{"formula": "amorphous 23.5La2O3·38.3TiO2·21HfO2·17.3SiO2", "xc": "r2SCAN+rVV10", "remark": "a learned potential made the glass", "ρ [g/cc]": 5.663, "modulus of elasticity [GPa]": 94.6, "average cation coordination number": 6.06, "average bond length [Å]": 2.205, "E_form [eV per atom]": -3.56}
{"formula": "amorphous Ta59Hf41 oxide", "xc": "r2SCAN with HSE06's shift", "remark": "a learned potential made the glass", "computed Tauc bandgap Eg [eV]": 4.70, "n(633 nm)": 2.081}
{"formula": "a-Ge24As12Se64", "xc": "r2SCAN+D3", "remark": "a learned potential made the glass", "E_form [eV per atom]": -0.139}
{"formula": "amorphous 35.1Ta2O5·28.4TiO2·27GeO2·9.5HfO2", "xc": "r2SCAN with HSE06's shift", "remark": "a learned potential made the glass", "computed Tauc bandgap Eg [eV]": 4.50, "n(633 nm)": 2.081}
{"formula": "amorphous Hf65Sc35 oxide", "xc": "r2SCAN", "remark": "a learned potential made the glass", "static k value": 19.1}
{"formula": "amorphous 53.8Al2O3·46.2CaO", "xc": "r2SCAN with HSE06's shift", "remark": "a learned potential made the glass", "computed Tauc bandgap Eg [eV]": 5.41, "n(633 nm)": 1.690}
{"formula": "a-Ge18As13Te69", "xc": "r2SCAN+D3", "remark": "a learned potential made the glass", "E_form [eV per atom]": 0.0743}
{"formula": "amorphous 80Nb2O5·20La2O3", "xc": "r2SCAN with HSE06's shift", "remark": "a learned potential made the glass", "computed Tauc bandgap Eg [eV]": 4.29}
{"formula": "amorphous 32.5La2O3·25.6Al2O3·29.1HfO2·12.8Nb2O5", "xc": "r2SCAN", "remark": "a learned potential made the glass", "static k value": 18.3}
{"formula": "a-Ga28As36S36", "xc": "r2SCAN with HSE06's shift", "remark": "a learned potential made the glass", "n(1550 nm)": 2.904}
{"formula": "a-Hf0.89Al0.11O1.297N0.432", "xc": "r2SCAN with HSE06's shift", "remark": "a learned potential made the glass", "computed Tauc bandgap Eg [eV]": 3.95, "n(633 nm)": 2.261}
{"formula": "amorphous Sn42Ga29In15Zn14 oxide", "xc": "r2SCAN+rVV10", "remark": "a learned potential made the glass", "ρ [g/cc]": 6.276, "modulus of elasticity [GPa]": 128, "average cation coordination number": 5.37, "average bond length [Å]": 2.033, "E_form [eV per atom]": -1.82}
{"formula": "amorphous In59Sn24Ge17 oxide", "xc": "r2SCAN with HSE06's shift", "remark": "a learned potential made the glass", "n(633 nm)": 2.078}
{"formula": "a-Sb40Te29Se31", "xc": "r2SCAN with HSE06's shift", "remark": "a learned potential made the glass", "n(1550 nm)": 4.249}
{"formula": "amorphous La80Al20 oxide", "xc": "r2SCAN+rVV10", "remark": "a learned potential made the glass", "ρ [g/cc]": 5.857, "modulus of elasticity [GPa]": 89.6, "average cation coordination number": 6.12, "average bond length [Å]": 2.380, "E_form [eV per atom]": -3.61}
{"formula": "a-Si0.57Ca0.43O1.283N0.192", "xc": "r2SCAN+rVV10", "remark": "a learned potential made the glass", "ρ [g/cc]": 2.826, "modulus of elasticity [GPa]": 83.3, "average cation coordination number": 4.93, "average bond length [Å]": 2.054, "E_form [eV per atom]": -2.92}
{"formula": "amorphous 25.9Al2O3·51.9ZnO·22.2In2O3", "xc": "r2SCAN with HSE06's shift", "remark": "a learned potential made the glass", "n(633 nm)": 1.907}
{"formula": "a-Ge35Sb26S39", "xc": "r2SCAN with HSE06's shift", "remark": "a learned potential made the glass", "n(1550 nm)": 3.932}
{"formula": "amorphous Si71Mg24La5 oxynitride with 53% N", "xc": "r2SCAN with HSE06's shift", "remark": "a learned potential made the glass", "n(633 nm)": 1.837}
{"formula": "a-Ge20Sb20Te38S22", "xc": "r2SCAN with HSE06's shift", "remark": "a learned potential made the glass; this method failed a lab check: Tauc gap, between like materials", "computed Tauc bandgap Eg [eV]": 0.825}
{"formula": "amorphous 58.8SiO2·34.2MgO·7Al2O3", "xc": "r2SCAN+rVV10", "remark": "a learned potential made the glass", "ρ [g/cc]": 2.663, "modulus of elasticity [GPa]": 87.2, "average cation coordination number": 4.31, "average bond length [Å]": 1.797, "E_form [eV per atom]": -3.00}
{"formula": "amorphous 77.3ZnO·13.6In2O3·9.1GeO2", "xc": "r2SCAN", "remark": "a learned potential made the glass", "static k value": 12.8}
{"formula": "a-Ge24Si16Se60", "xc": "a learned potential", "ρ [g/cc]": 3.884, "number density of atoms [atoms/nm³]": 33.75, "average number of nearest neighbors per atom": 2.782}
{"formula": "amorphous Hf70Al23Ta7 oxide", "xc": "r2SCAN with HSE06's shift", "remark": "a learned potential made the glass", "computed Tauc bandgap Eg [eV]": 5.21, "n(633 nm)": 2.004}